{"formula": "hexagonal Y2MnRu3", "sg": "P6_3/mmc", "xc": "DFT-r2SCAN", "mean atoms-in-molecules (AIM) basin volume for Y [Å^3]": 14.8, "mean atoms-in-molecules (AIM) basin volume for Mn [Å^3]": 14.3, "mean atoms-in-molecules (AIM) basin volume for Ru [Å^3]": 21.1}
{"formula": "hexagonal UTeF", "sg": "P-6m2", "xc": "DFT-r2SCAN", "mean atoms-in-molecules (AIM) basin volume for U [Å^3]": 21.2, "mean atoms-in-molecules (AIM) basin volume for Te [Å^3]": 37.0, "mean atoms-in-molecules (AIM) basin volume for F [Å^3]": 12.0}
{"formula": "hexagonal ordered Mg2RhGa0.5Al0.5", "sg": "P-6m2", "xc": "DFT-r2SCAN", "mean atoms-in-molecules (AIM) basin volume for Mg [Å^3]": 6.8, "mean atoms-in-molecules (AIM) basin volume for Rh [Å^3]": 39.5, "mean atoms-in-molecules (AIM) basin volume for Ga [Å^3]": 20.8, "mean atoms-in-molecules (AIM) basin volume for Al [Å^3]": 12.9}
{"formula": "monoclinic Na3Mn2TaSe6", "sg": "C2/m", "xc": "DFT-r2SCAN", "mean atoms-in-molecules (AIM) basin volume for Na [Å^3]": 9.4, "mean atoms-in-molecules (AIM) basin volume for Mn [Å^3]": 12.5, "mean atoms-in-molecules (AIM) basin volume for Ta [Å^3]": 13.5, "mean atoms-in-molecules (AIM) basin volume for Se [Å^3]": 33.4}
{"formula": "monoclinic CsFeTiSe3", "sg": "P2_1/m", "xc": "r2SCAN+rVV10", "mean atoms-in-molecules (AIM) basin volume for Cs [Å^3]": 36.0, "mean atoms-in-molecules (AIM) basin volume for Fe [Å^3]": 13.0, "mean atoms-in-molecules (AIM) basin volume for Ti [Å^3]": 10.3, "mean atoms-in-molecules (AIM) basin volume for Se [Å^3]": 31.6}
{"formula": "monoclinic V4MnAl", "sg": "C2/m", "xc": "DFT-r2SCAN", "mean atoms-in-molecules (AIM) basin volume for V [Å^3]": 13.0, "mean atoms-in-molecules (AIM) basin volume for Mn [Å^3]": 16.1, "mean atoms-in-molecules (AIM) basin volume for Al [Å^3]": 12.9}
{"formula": "Sc4In3Si", "sg": "Pmm2", "xc": "DFT-r2SCAN", "mean atoms-in-molecules (AIM) basin volume for Sc [Å^3]": 13.3, "mean atoms-in-molecules (AIM) basin volume for In [Å^3]": 32.6, "mean atoms-in-molecules (AIM) basin volume for Si [Å^3]": 30.4}
{"formula": "orthorhombic RbPbBi", "sg": "Imm2", "xc": "r2SCAN+rVV10", "mean atoms-in-molecules (AIM) basin volume for Rb [Å^3]": 29.8, "mean atoms-in-molecules (AIM) basin volume for Pb [Å^3]": 38.4, "mean atoms-in-molecules (AIM) basin volume for Bi [Å^3]": 43.6}